Simulation summary

With HSE, we obtain for an aluminum atom occupying a silicon lattice site in β-N<sub>4</sub>Si<sub>3</sub> (charge 0, spin 1/2, about Cs symmetry, nucleus: Si with 4 N at 1.72 to 1.77 Å, 1.77 Å from the atom with the most spin, mean of 2 alike) (remark: the isotropic part lacks core polarization) an isotropic part of the ²⁹Si hyperfine tensor of 25.0 MHz and a ²⁹Si anisotropic hyperfine parameter b (with A∥ = a + 2b) of 0.20 MHz. With PBEsol on HSE06 geometries, we obtain for a complex of a substitutional carbon atom and a hydrogen interstitial in Si-I (charge 0, spin 1/2, about C3v symmetry, nucleus: Si with 1 H at 2.14 Å and 3 Si at 2.31 Å, with the most spin) (remark: the isotropic part lacks core polarization) an isotropic part of the ²⁹Si hyperfine tensor of -76.4 MHz and a ²⁹Si anisotropic hyperfine parameter b (with A∥ = a + 2b) of -47.5 MHz. With DD-PBE0 on HSE06 geometries, we obtain for a tungsten atom occupying a silicon lattice site in 4H-CSi (4H polytype, charge 0, spin 1, on the quasi-cubic site of Si, about C3v symmetry, nucleus: Si with 4 C at 1.87 to 1.91 Å, 3.03 Å from the atom with the most spin, mean of 3 alike) (remark: the isotropic part lacks core polarization) an isotropic part of the ²⁹Si hyperfine tensor of -35.8 MHz and a ²⁹Si anisotropic hyperfine parameter b (with A∥ = a + 2b) of -1.46 MHz. Calculations on a complex of a nitrogen atom occupying an oxygen lattice site and a fluorine interstitial in quartz (O<sub>2</sub>Si) (space group No. 154) (charge +1, spin 1/2, about C1 symmetry, nucleus: Si with 3 O at 1.58 to 1.59 Å and 1 N at 1.85 Å, 1.85 Å from the atom with the most spin) with HSE (remark: the isotropic part lacks core polarization) yield an isotropic part of the ²⁹Si hyperfine tensor of 23.1 MHz and a ²⁹Si anisotropic hyperfine parameter b (with A∥ = a + 2b) of 0.22 MHz.